crystal  space group  system  theory  remark  result
Ba3CaSn2O8  P-3m1  -  DFT-PBEsol  doubtful: two programs disagree under PBEsol  hole mass (harmonic mean over directions) 1.068 m_e
rhombohedral Mo3AsP2  R32, no. 155  R32 order with 58% unlike pairs  DFT-PBEsol  -  energy of formation -0.60 eV per atom
rhombohedral Zr2IrRu3  R-3m, no. 166  +1.5% biaxial strain in the (0001) plane  DFT-PBEsol  -  energy relative to the unstrained cell 8.330 meV/atom; mean in-plane stress, positive in tension 5.816 GPa
monoclinic Pt2AgAuGa4  Pm, no. 6  -  DFT-PBEsol  -  calculated band gap 0.00 eV
orthorhombic HfTi2VO8  C222, no. 21  -0.8% biaxial strain in the (100) plane  DFT (LDA)  -  net moment 0.08 μB per atom
orthorhombic ZrAuSn  Pnma, no. 62  -  DFT-r2SCAN  -  volume 20.7 Å³ per atom
monoclinic Cu3AuAg2Zn8  Pm, no. 6  at 2.5 GPa  DFT-r2SCAN  doubtful: the cell's symmetry or starting geometry may have kept it from a lower structure  volume 14.1 Å³ per atom
rhombohedral cesium hexafluoroosmate(V)  R-3m, no. 166  -  SevenNet-l3i5 (machine-learned potential)  -  volume 19.2 Å³ per atom
tetragonal Ta4V5  I4/mmm, no. 139  -  DFT (LDA)  -  density of states within about 0.2 eV of the Fermi level 1.538 states/eV per atom
monoclinic Co3RuNi4Si4  Cm, no. 8  -  SevenNet-l3i5 (machine-learned potential)  doubtful: it relaxed to a cell whose proportions differ from the given one's by over 8%  volume 11.4 Å³ per atom
rhombohedral EuOH  R-3m, no. 166  -  DFT-HSE06  -  net moment 2.00 μB per atom
cubic KOsO3  Pm-3m, no. 221  -  DFT-HSE06  -  bulk modulus 228 GPa
trigonal InBN2  P-3m1, no. 164  -  DFT-PBEsol  -  lowest optical phonon at the zone centre (negative if imaginary) -552.5 cm⁻¹
CaSn2S3  P-3m1  -  r2SCAN+SOC  -  hole mass (harmonic mean over directions) 0.200 m_e
Rb2BaIrO4  I-4m2  on the lattice of K2BaIrO4  DFT-PBEsol  -  net moment 0.00 μB per atom
orthorhombic silver(II) fluoride  Cmce, no. 64  +1% biaxial strain in the (010) plane  optB88-vdW  -  density of states within about 0.2 eV of the Fermi level 0.562 states/eV per atom
tetragonal V5MnSi2  P-4m2, no. 115  +0.75% uniaxial strain along [001]  DFT-PBEsol  -  volume 12.2 Å³ per atom
rhombohedral Sc2InS  R3m, no. 160  -  DFT-PBEsol  -  volume 20.3 Å³ per atom
UZn2Ge2  I4/mmm  -  DFT (LDA)  -  calculated band gap 0.00 eV
URhGa5  P4/mmm  +1.6% uniaxial strain along [100]  DFT-r2SCAN  -  lowest optical phonon at the zone centre (negative if imaginary) 96.36 cm⁻¹
monoclinic Fe2Rh3Pt2  C2/m, no. 12  -  PET-OMat-S (machine-learned potential)  not the ground state  bulk modulus 117 GPa
Mo4NiGaC2  P-6m2  -  DFT-PBEsol  -  reflectance at 589 nm 57.27 %; refractive index at 589 nm 3.575; refractive index at 193 nm 2.061; extinction coefficient at 193 nm 2.414
cubic Ti6PtIn  Pm-3, no. 200  at 1.5 GPa  TM  -  density of states within about 0.2 eV of the Fermi level 1.195 states/eV per atom
trigonal Ca3SrTa2O9  P-3m1, no. 164  -  DFT-HSE06  -  calculated smallest direct gap 4.627 eV
triclinic InGaB2As4  P1, no. 1  -  DFT-r2SCAN  -  hole mass (harmonic mean over directions) 0.140 m_e
Co4Ge  C2/c  -  DFT-r2SCAN  doubtful  volume 11.4 Å³ per atom
tetragonal HgSnN2  I-42d, no. 122  -  optB88-vdW  -  calculated band gap 0.00 eV
orthorhombic CsInTe2  Ama2, no. 40  -  TPSS  doubtful: it includes the strain energy of another functional's geometry  energy of formation -0.73 eV per atom
Ti3TaMn4  Fmmm  -  vdW-DF3-opt1  doubtful: it includes the strain energy of another functional's geometry  energy relative to the Pmmm order -4.600 meV/atom
beta-RbCrCl3  -  -  DFT-PBEsol  -  volume 25.6 Å³ per atom
monoclinic Ti17O47  P2/m, no. 10  -  DFT (LDA)  doubtful: it includes the strain energy of another functional's geometry  energy of formation -2.21 eV per atom
wolframite-type gallium tantalate  -  -  DFT-PBEsol  -  mean electron mass 0.90 electron masses